According to rMS-RPBEl, a Tl atom occupying an In lattice site (TlIn) in tetragonal Sr2Pt4Zn3In [P-4m2, no. 115] (substitution level 1/4) (remark: doubtful: it includes the strain energy of another functional's geometry) has a substitution energy of 0.8 eV.
At the LDA level, a Cd atom occupying a Tl lattice site (CdTl) in rhombohedral KTlI2 [R-3m, no. 166] (substitution level 1/7) shows a total spin magnetic moment of the cell of 1 Bohr magnetons and a largest single-site spin moment (m_max) of 0.636 Bohr magnetons.
According to r2SCAN, Ta substituting for Os in Li2NbOsO6 [R-3] (1 in 4) (remark: not the ground state) has a length of lattice vector a of 5.133 Å, a unit cell dimension c of 13.65 Å, a mean distance between the dopant and its 6 nearest neighbours of 1.976 Å and a volume change per atom of 0.668 %.
At the r2SCAN level, tetragonal IrGa4Al [I4/mcm, no. 140] shows a D(E) averaged from about 0.4 eV below to about 0.4 eV above EF of 0.349 states/eV per atom.
According to GAM, VFe2SnPb2 [Amm2] (remark: doubtful: it includes the strain energy of another functional's geometry) has an enthalpy of mixing ΔH_mix from the Cmmm end members VFe2Sn3 and VFe2Pb3 of 2.287 meV/atom.
According to r²SCAN+D4, a neutral Ga vacancy defect (VGa) (site 1 of 2) in tetragonal InGa2P3 [P-4m2, no. 115] (24 atoms/cell) (remark: doubtful: a missing or small moment may come from starting with too little spin, or none) has a calculated largest energy gap near the Fermi level of 1.397 eV.
At the HSE06 level, Hf4Zr4Mo3WIr4 [P-43m] shows a V/N of 18 Å^3/atom.
According to PBEsol, orthorhombic W2TiHf2N5 [Imm2, no. 44] has a calculated band gap of 0.0 eV.
According to PBEsol, a (110) film of GaN (approximately 8 Å thick, with Sc on the outermost Ga sites) has an electron affinity (EA) of 2.5 eV.
According to LDA, a neutral Ar interstitial defect (Ar_i) in trigonal Pb2GeBr6 [P-31m, no. 162] (27-atom supercell, elemental reference states) (remark: doubtful: it includes the strain energy of another functional's geometry) has an E_form of 0.6 eV.
At the HISS+SOC level, a sheet of monoclinic ordered GaSe0.75S0.25 [C2/m, no. 12] (2 layers thick) shows a calculated Eg^dir of 2.786 eV and a harmonic average of the effective mass of holes over crystal directions of 5.884 m_e.
According to PET-OMat-S+D3(BJ) (machine-learned potential), a (001)-oriented surface of orthorhombic CuPdBiSe3 [P2_12_12_1, no. 19] (d_slab = 20.0 Å) has a surface formation energy of 0.5 J m⁻².
According to r2SCAN, a (110)-oriented surface of tetragonal BaYIn2 [P4/mmm, no. 123] (d_slab = 8.3 Å) has a D(E) averaged from about 0.2 eV below to about 0.2 eV above EF of 0.556 states/eV per atom.
At the r²SCAN+SOC level, a Hf atom occupying a Mo lattice site (HfMo) (site 1 of 2) in hexagonal MoN [P6_3/mmc, no. 194] (substitution level 1/36) shows a D(E) averaged from about 0.4 eV below to about 0.4 eV above EF of 0.383 states/eV per atom.
At the PET-MAD-S 1.6 (machine-learned potential) level, a Sn atom occupying an Al lattice site (SnAl) in rhombohedral Hf2WAl3 [R-3m, no. 166] (substitution level 1/12) shows a substitution energy of 0.9 eV.
According to PBEsol, a (11-20)-oriented surface of hexagonal SrHgPb [P6_3mc, no. 186] (d_slab = 5.0 Å) has a surface formation energy of 0.7 J m⁻².
According to r2SCAN, a neutral Sb vacancy defect (VSb) (site 2 of 4) in trigonal In3AsSb2 [P3m1, no. 156] (36 atoms/cell) has a mean outward displacement of first-shell atoms from the defect site of -0.369 Å and a largest displacement of a host atom of 0.582 Å.
At the HSE12 level, a Co atom occupying a Pt lattice site (CoPt) (site 2 of 2) in tetragonal FePt3 [P4/mmm, no. 123] (substitution level 1/24) (remark: doubtful) shows a total spin magnetic moment of the cell of 4.635 Bohr magnetons.
According to HSE06, a neutral N-on-C antisite in Zr7C2N5 [C2/m] (42-atom cell, from the pure elements) (remark: doubtful: it includes the strain energy of another functional's geometry) has an E_form of -1.7 eV.
According to HSE06, trigonal K2CuCoH6 [P-3m1, no. 164] has a calculated Eg^dir of 2.742 eV.
At the PBEsol level, hexagonal Hf6MnP2 [P-62m, no. 189] shows a density ρ of 12.52 g/cm^3, an average nearest-neighbour interatomic distance of 2.660 Å, a length of lattice vector a of 7.225 Å, a unit cell dimension c of 3.484 Å and a mean interatomic distance between phosphorus and its 9 nearest neighbouring atoms of 2.775 Å.
According to LDA, trigonal MnFe2Co4Pd2 [P3m1, no. 156] has a D(E) averaged from about 0.4 eV below to about 0.4 eV above EF of 1.263 states/eV per atom, a spin polarization near the Fermi level of -38.97 % and a largest single-site spin moment (m_max) of 2.959 Bohr magnetons.
At the HSE06 level, the (010) surface of InPd4Sb3 [Imm2] (16.8 Å film) shows a work function φ of 5.0 eV.
According to MVS, orthorhombic Ti4BN2 [Cmcm, no. 63] has a D(E) averaged from about 0.4 eV below to about 0.4 eV above EF of 0.434 states/eV per atom.